Calculated properties

compound, symmetry, system, method, remark, result, expt.
HgZnCl4, "I222, no. 23", -, r²SCAN+rVV10, -, net spin moment 0.00 μ_B/atom, -
Ti15Sn4MoO40, "P1, no. 1", -, r²SCANh, -, net spin moment 0.03 μ_B/atom, -
K2MgAu9, "Pmmm, no. 47", -, r2SCAN meta-GGA, -, compression modulus 80 GPa, -
TiRh, P4/mmm, (101) surface, RPBE, -, N adsorption energy (RPBE) -1.76 eV; O adsorption energy (RPBE) -2.15 eV; RPBE adsorption energy difference E_ads(N) − E_ads(O) 0.39 eV, -
CsHf4O7N, "Cm, no. 8", -, r2SCAN meta-GGA, -, shear modulus of elasticity 54 GPa; tensile modulus 144 GPa, -
spinel ZnSc2Se4, -, "temperature: 300, carriers: electrons, doping: 19", AMSET in r²SCAN with spin-orbit coupling, -, μn at 300 K from AMSET 151 cm²/Vs; thermoelectric power from AMSET for 10¹⁹ electrons/cm³ at 300 K -133 μV/K; n-type PF_max at 300 K calculated with AMSET 6.0 μW/(cm K²), -
chalcopyrite zinc silicon nitride, -, -, r2SCAN meta-GGA, -, mass per unit volume 4.93 g/cc; energy above the lowest-energy combination of other phases 7 meV per atom; cohesive energy (E_coh) 4.89 eV/atom, -
HgOS, "P6_3, no. 173", -, HSEsol, -, atomic volume 18.6 Å³/atom, -
Mg3WO6, "Ia-3, no. 206", -, HSE06 hybrid DFT, -, theoretical direct band gap 4.94 eV; theoretical band gap in the presence of spin-orbit coupling 4.74 eV, -
Mg3Nb2O8, "C2/m, no. 12", -, r2SCAN meta-GGA, -, static k value 8.5, -
B5O3N3, "P-62m, no. 189", -, r2SCAN meta-GGA, -, shear modulus of elasticity 70 GPa; tensile modulus 168 GPa, -
MnGe2O6, P42/mnm, -, r2SCAN meta-GGA, -, compression modulus 253 GPa, -
Zr2Ge2SbTe(001) surface, "Pmma, no. 51", slab: large, RPBE, -, "H adsorption energy (RPBE) 0.16 eV; OH adsorption energy using the revised PBE functional of Hammer, Hansen and Nørskov 0.44 eV; DFT-RPBE adsorption energy of atomic hydrogen minus that of OH -0.28 eV", -
CaTh4N4, "P2/m, no. 10", -, r2SCAN meta-GGA, -, mass per unit volume 9.85 g/cc; energy above the lowest-energy combination of other phases 108 meV per atom; cohesive energy (E_coh) 6.43 eV/atom; DOS at EF 0.42 per eV per atom, -
FeV3N4, "P-6m2, no. 187", -, r2SCAN meta-GGA, -, net spin moment 0.00 μ_B/atom, -
NiAsP, "Cc, no. 9", -, r2SCAN meta-GGA, -, heat of formation -0.28 eV/atom, -
YScAl, "P6_3/mmc, no. 194", -, r2SCAN meta-GGA, the magnetic order is undecided, maximum local moment m_max 0.19 μB; μ_0M_s 0.10 T; absolute DOS spin polarization at EF 39 %; energetic preference for ferromagnetism over the lowest-lying alternative ordering 1 meV per magnetic atom, -
ZrGeSi(001) surface, "Cmcm, no. 63", -, r2SCAN meta-GGA, -, WF 4.25 eV, -
bismuth trioxide, "Fd-3m, no. 227", treated as non-magnetic, HSE06 hybrid DFT, -, heat of formation -1.09 eV/atom, Bi2O3 (P21/c): formation enthalpy -138 kcal/mol (298 K)
Pd6HgAl, "Fm-3m, no. 225", -, r2SCAN meta-GGA, -, mass per unit volume 11.69 g/cc; energy above the lowest-energy combination of other phases 69 meV per atom; cohesive energy (E_coh) 3.93 eV/atom; DOS at EF 0.77 per eV per atom, -
Sc3In3Se4S2, "Cmcm, no. 63", -, r²SCAN+rVV10, -, atomic volume 23.9 Å³/atom, -
Ac3FeAl2O9, "C2/m, no. 12", -, r²SCAN+U, -, net spin moment 0.00 μ_B/atom, -
trivanadium heptaoxide, "I4/mmm, no. 139", -, r2SCAN meta-GGA, -, compression modulus 172 GPa, -
chalcopyrite lithium indium ditelluride, "I-42d, no. 122", -, HSE06 hybrid DFT, -, theoretical energy gap 2.30 eV, band gap 1.46 eV (chalcopyrite)
FrRbS, "P-62m, no. 189", -, HSE06 hybrid DFT, -, theoretical direct band gap 2.51 eV; theoretical band gap in the presence of spin-orbit coupling 2.48 eV, -
HgCdSeS, R3m, (01-18) surface, r²SCAN+rVV10, -, surface energy γ 0.41 J/m², -
Fe5GaB2, I4/mcm, "double counting: fixed, kelvin: 600", "r²SCAN+DMFT at 600 K with a fixed double counting, paramagnetic", -, theoretical paramagnetic-phase band gap from dynamical mean-field theory 0.0 eV, -
Al7Sb5Te3, "R3m, no. 160", -, r²SCAN+rVV10, -, compression modulus 47 GPa, -
thorium orthosilicate, "I4_1/a, no. 88", -, r2SCAN meta-GGA, -, net spin moment 0.00 μ_B/atom, -
CdNi4O5, "P4/nmm, no. 129", -, r²SCAN+U, -, theoretical energy gap 1.00 eV, -
Sr3PbGa8S16(311) surface, "Fddd, no. 70", -, r2SCAN meta-GGA, -, surface energy γ 0.49 J/m², -
LiCuI2, "I-42d, no. 122", -, r2SCAN meta-GGA, -, atomic volume 29.9 Å³/atom, -